crystal  symmetry  system  theory  remark  result
tetragonal copper(I) sulfide  P43212  mobile electrons  HSE06 + SOC  -  (S²σ/τ)_max at T = 600 K subject to abs(S) ≥ 100 μV/K 14 ×10¹⁰ W/(m K² s)
hexagonal calcium fluoride phosphate  P63/m  valence-band holes  HSE06 + SOC  The holes are so heavy that they may hop rather than move in bands, which the calculation assumes  maximum power factor divided by relaxation time at 300 K 5.2 ×10¹⁰ W/(m K² s); maximum power factor divided by relaxation time at 600 K 7.4 ×10¹⁰ W/(m K² s); maximum power factor divided by relaxation time at 900 K 8.1 ×10¹⁰ W/(m K² s)
full-Heusler Fe2TiSi  -  mobile electrons  HSE06 + SOC  -  maximum power factor divided by relaxation time at 300 K 37 ×10¹⁰ W/(m K² s); maximum power factor divided by relaxation time at 600 K 75 ×10¹⁰ W/(m K² s); maximum power factor divided by relaxation time at 900 K 90 ×10¹⁰ W/(m K² s)
Ba3LaScS6  R-3c  holes  HSE06 + SOC  -  maximum power factor divided by relaxation time at 600 K 21 ×10¹⁰ W/(m K² s); maximum power factor divided by relaxation time at 900 K 27 ×10¹⁰ W/(m K² s)